WC run on ordered Na0.5K0.5Cl (P4/mmm, no. 123) finished: formation energy per atom = -2.13 eV atom⁻¹
GGA-PBEsol run on Rb2Au2I5Cl (Cm) finished: electron band mass = 0.14 m_e